Simulation summary

## Ba3GeS2O3 (R3m, #160)
HSE06 results
remark: doubtful: it includes the strain energy of another functional's geometry
energy of mixing from Ba3GeO5 and Ba3GeS5 in the P-43m structure: 26.59 meV/atom

## SAt (P-1, #2)
r²SCAN+D3(BJ) results
remark: without LO-TO splitting
highest zone-center phonon: 462 cm⁻¹

## PbHgCu2S2Te2 (Fmm2, #42)
PET-MAD-S 1.6 (machine-learned potential) results
volume: 27 Å³ per atom

## ZrSeHI (Cm, #8)
r²SCAN+D3(BJ) results
volume: 21 Å³ per atom

## Ti3Ru (P4/mmm)
r2SCAN results
phonon-limited resistivity at 300 K: 43 μΩ cm

## Ti6CoSe2 (P-62m)
MACE-MPA-0 (machine-learned potential) results
remark: without LO-TO splitting
highest zone-center phonon: 245 cm⁻¹

## NbScO4 (C2/m, #12)
r2SCAN results
remark: without LO-TO splitting
highest zone-center phonon: 869 cm⁻¹

## Y3LaGePTe2 (Pm, #6)
r2SCAN results
mean distance from La to its 6 nearest neighbours: 3.105 Å
mean distance from Y to its 6 nearest neighbours: 3.027 Å

## ordered Hg0.5Mg0.5Se (Pmc21, #26), biaxial ε_∥ = +2.4%, (001) plane
PBEsol results
remark: without LO-TO splitting
highest zone-center phonon: 263 cm⁻¹

## Al2Cu2Pt (Cm, #8)
EAM (force field) results
lowest optical phonon at the zone centre (negative if imaginary): 110.5 cm⁻¹

## AlLaLi2Te4 (P2/m, #10)
mTASK results
hole mass (harmonic mean over directions): 0.483 m_e

## PtMgSi (P4/nmm, #129), keeping the MgNiSi lattice
M06-SX results
calculated band gap: 0.0 eV
experiment: unstrained PtMgSi (phase not stated): band gap 0 eV (a metal, no gap)